First-principles data

When the (110) surface plane of tetragonal AlIrSc₂ in P4/mmm, No. 123 (film thickness 11.6 Å) is calculated with DFT-HSE06 (remark: doubtful: the k-mesh, or the interpolation on it, may be too coarse), the density of states within about 0.2 eV of the Fermi level is 0.442 states/eV per atom. When a Hf-on-Zr substitution (site 1 of 3) in monoclinic TiZr₆C₇ in C2/m, No. 12 (1-in-18 replacement) is calculated with DFT-HSE06, the density of states within about 0.4 eV of the Fermi level is 0.112 states/eV per atom. We ran LAK on an Al-on-Sn substitution in rhombohedral ZrSnCl₆ in R-3, No. 148 (1-in-4 replacement) and found that its net spin moment of the cell is 1 μB and its largest spin moment on one atom is 0.212 μB. We ran DFT-PBEsol on a Rh-on-Ti substitution in MoSi2-type PdTi₂ in I4/mmm, No. 139 (1-in-18 replacement) and found that its substitution energy is 0.06 eV. We ran DFT-r2SCAN on rhombohedral GaZnPdCa in R3m, No. 160 and found that its formation energy is -0.57 eV per atom. We ran DFT-r2SCAN on tetragonal CdY₅ in P4/mmm, No. 123 and found that its lattice constant a is 3.625 Å, its lattice constant c is 14.18 Å, its density is 4.962 g/cm³, its mean distance to the nearest neighbour is 3.419 Å and its mean distance from Cd to its 8 nearest neighbours is 3.242 Å. When the (100) surface of ZrRuAl in Cmcm (4.1 Å film) is calculated with DFT-r2SCAN, the work function is 4.40 eV. As measured, bulk TiNi2Sn (Heusler, Fm-3m) has a band gap of 0 eV (a metal, no gap). When the (110) surface of TiNi2Sn in Fm-3m (4.3 Å film) is calculated with HSE12s+SOC, the calculated band gap is 0.00 eV. When monoclinic GaCuSTe in Cc, No. 9 is calculated with BEEF-vdW, the calculated smallest direct gap is 0.650 eV. When the (11-20) surface plane of rhombohedral NiPtO₂ in R-3m, No. 166 (film thickness 5.7 Å) is calculated with PBEsol+DMFT (remark: not the ground state), the largest lasting moment of a d shell in the paramagnet is 1.743 μB and the largest instantaneous moment of a d shell is 1.838 μB. We ran DFT-HSE06 on Tl substituting for Sn in Sn2TiO4 in P42/mbc (1 in 8) (remark: doubtful: it includes the strain energy of another functional's geometry) and found that its substitution energy is 1.49 eV. We ran DFT-r2SCAN on the (110) surface plane of tetragonal Al₄Ir₅Hf in P4/mmm, No. 123 (film thickness 6.3 Å) and found that its surface energy is 2.40 J/m². We ran DFT-r2SCAN on the (11-20) surface plane of hexagonal PdCo in P-6m2, No. 187 (film thickness 6.6 Å) and found that its net magnetic moment is 1.17 μB per atom. We ran DFT-r2SCAN on TiCo2B4 in Immm and found that its lattice constant a is 2.988 Å, its lattice constant b is 3.067 Å and its lattice constant c is 12.25 Å. When the (010) surface of Ag2TeS2Se in Cmc21 (12.6 Å film) is calculated with HISS, the calculated band gap is 2.46 eV. We ran optPBE-vdW on a Pd-on-Co substitution in orthorhombic CoMn₂B₂ in Cmmm, No. 65 (1-in-6 replacement) (remark: doubtful: it includes the strain energy of another functional's geometry) and found that its substitution energy is 0.56 eV.